Computed values

Ziman's formula (on r2SCAN's electron-phonon coupling, with PBEsol's spin-orbit correction) predicts that tetragonal Li3BiTe (space group P4/nmm) (spin-orbit: if heavy) has a r2SCAN phonon-limited temperature coefficient of resistivity α at 300 K with any correction for spin-orbit coupling of 0.345 % per K. r2SCAN+rVV10 gives a (10-10)-oriented surface of trigonal Ge3Te2Se (space group P-3m1) a specific surface energy of 0.40 J m-2.